First-principles data

AlGaZnAs2Se (space group P3m1) by a photovoltaic cell's simulation (drift-diffusion, with HSE06's gap and AMSET on r2SCAN's bands) -> PCE under a 638 nm laser 51.5 %, fill factor under 638 nm laser illumination 84 %, short-circuit current per unit incident power under 638 nm laser illumination 506 mA/W, Voc (638 nm laser) 1.21 V
lanthanum oxide La3O4 (space group P-3m1) by r²SCAN -> ΔH_f -3.48 eV atom⁻¹
MgRu5 (space group P312) by r²SCAN -> volume 14.9 Å³/atom
magnesium beryllium selenide MgBeSe2 (space group I-42d) by r²SCAN -> crystal density 3.72 g/cm3, decomposition energy ΔE_d (compound minus competing phases) 44 meV atom⁻¹, cohesive energy (E_coh) 3.80 eV atom⁻¹
MgSiO3 (space group Cmme) by a fit to the RPA's screening (on r2SCAN's bands) -> screening parameter 1.34 Å⁻¹
Cr2GeO5 (space group P21/c) by r2SCAN+U -> ΔH_f -2.20 eV atom⁻¹
scandium indium hafnium sulfide ScInHfS5 (space group P63mc) by r2SCAN+rVV10 -> volume 23.1 Å³/atom
AgBI4 (space group P-42c) by r²SCAN -> ΔH_f -0.16 eV atom⁻¹